Formula, System, Method, Remark, Quadrupole coupling C_Q of ¹⁷O [MHz], Field-gradient asymmetry η
InGaZnO4 in the amorphous state, "O atom (bonded to 2 In and 1 Ga; 3.32 Å from the defect) at interstitial H (charge +1; as a hydroxyl; nearest metals In at 2.4 Å, In at 2.6 Å, Ga at 2.9 Å, In at 3.0 Å and Ga at 3.1 Å)", r²SCAN, such values missed their lab check; a learned potential made the glass, 4.59, 0.39